Formula, Case, Theory, Remark, (+5/0) charge transition level above the VBM of amorphous In₂O₃ [eV]
O vacancy plus added NH near the interface between amorphous HfO₂ and the amorphous In₂O₃ beneath it, "in the amorphous In₂O₃, 1.3 Å away from interface 1", TASK, one site in one model; the glass itself may hold the carrier; the passivant doesn't stay bonded at the defect; the defect moves or rebonds away from this site; an unsure charge correction; its depth differs with its charge; the same calculation in HSE06 missed its lab check, 1.31